Computed values

| Formula | System | Method | Result |
|---|---|---|---|
| otherwise unpassivated GaAs(110) surface | reaction Ga(CH3)2* → GaCH3* + CH3* (decomposition of an adsorbed fragment; the group's CH3 moves to a surface Ga atom that is bonded to its site, and its Ga atom bonds to a surface As atom that is two bonds from its site) at two bonded surface atoms (Ga-CH3 and As-Ga(CH3)2), lateral cell area of 1.35 nm² | r²SCAN+rVV10 | transition-state interatomic distance of the C–Ga bond made in the reaction 2.18 Å; transition-state interatomic distance of the Ga–As bond made in the reaction 2.58 Å; d(Ga–C) at the TS (bond cleaved) 2.30 Å; lower bound on the imaginary frequency of the transition state 118 cm^-1 |
| clean GaN(10-10) | reaction C3H8(g) → CH(CH3)2* + H* (dissociative adsorption; CH(CH3)2 goes to the Ga atom and H to the N atom) at two bonded surface atoms (bare Ga and bare N), 1.32 nm² cell | r²SCAN+rVV10 | transition-state interatomic distance of the C–Ga bond made in the reaction 2.21 Å; transition-state interatomic distance of the H–N bond made in the reaction 1.43 Å; d(C–H) at the TS (bond cleaved) 1.40 Å; lower bound on the imaginary frequency of the transition state 1545 cm^-1 |